Computed values

Within r2SCAN, V3Co4Ga (P4/mmm) is found to have a magnetisation μ0M of 0.74 T and a spin polarization at the Fermi level of 96 %.
Rb3BaZn2F9 (P-3m1) was studied in r2SCAN shifted to the HSE06 gap, where its refractive index perpendicular to the c axis at 589 nm equals 1.48 and its index of refraction for c-polarized light (589 nm) equals 1.49.
C30H24Cl2CuN4O2 (P-1) was studied in r2SCAN+rVV10, where its total magnetic moment per atom equals 0.02 Bohr magnetons per atom.
Within r2SCAN, YIn2Sn2 (Cmcm) is found to have a mean net atomic charge of Y from Bader analysis of 1.53 e, a mean net atomic charge of In from Bader analysis of -0.07 e and a mean net atomic charge of Sn from Bader analysis of -0.69 e.
quadruple perovskite PrCu3Mn4O12 (Im-3) was studied in r2SCAN+U, where its principal component of the electric field gradient at the praseodymium site equals 0.00 ×10²¹ V/m², its principal component of the electric field gradient at the copper site equals -10.2 ×10²¹ V/m², its electric field gradient asymmetry η at the copper nucleus equals 0.17, its Cu NQCC (absolute value) equals 54.3 MHz, its highest pure quadrupole resonance frequency of copper equals 27.3 MHz and its principal component of the electric field gradient at the manganese site equals -0.87 ×10²¹ V/m².
Sc2RhGe2 (P4/mbm) was studied in r2SCAN, where its reflectivity at 450 nm equals 51 %, its reflectivity at 550 nm equals 45 %, its reflectivity at 633 nm equals 46 % and its reflectivity at 650 nm equals 46 %.
Within r2SCAN+rVV10, Na3Pu3SbSe8 (R-3m) is found to have a first-neighbor distance r(Sb–Se) of 2.85 Å, a first-neighbor distance r(Pu–Se) of 2.88 Å and a first-neighbor distance r(Na–Se) of 2.99 Å.
Ba3Lu2IrO9 (P-3m1) was studied in r2SCAN, where its volume per atom equals 14.9 Å^3/atom.
Hf3Fe2Pd (P4/mmm) was studied in r2SCAN, where its principal component of the electric field gradient at the iron site equals 1.15 ×10²¹ V/m², its electric field gradient asymmetry η at the iron nucleus equals 0.00, its principal component of the electric field gradient at the palladium site equals -5.50 ×10²¹ V/m², its electric field gradient asymmetry η at the palladium nucleus equals 0.00, its Pd NQCC (absolute value) equals 87.8 MHz and its highest pure quadrupole resonance frequency of palladium equals 26.3 MHz.
Within r2SCAN+rVV10, ordered Mg0.4Cd0.2Zn0.4Te (I-4m2) is found to have a ∂Eg/∂p of 85.1 meV/GPa, a computed dE_g/d ln V of -3.75 eV, a computed dE_g^dir/d ln V of -3.75 eV and a bulk modulus of 44.0 GPa.
LiNbO3-type LiTaO3 was studied in r2SCAN, where its bulk modulus divided by modulus of rigidity equals 1.44, its compressional wave velocity equals 5.87 km s⁻¹, its S-wave velocity VS equals 3.53 km s⁻¹, its mean sound speed equals 3.90 km s⁻¹, its Debye temperature equals 530 K and its minimum lattice thermal conductivity κ_min equals 1.5 W/m-K. Measurements on it find a longitudinal speed of sound of 6.19 km/s, a transverse speed of sound of 3.514 km/s (trigonal, 298 K, Hill average of single-crystal elastic constants) and a Debye temperature of 527.6 K (trigonal, 298 K, from elastic constants, Hill average of single-crystal elastic constants).
Within r2SCAN, YPt6Sn (P4/mmm) is found to have a ⟨ε2^inter⟩ (800–2500 nm) of 27.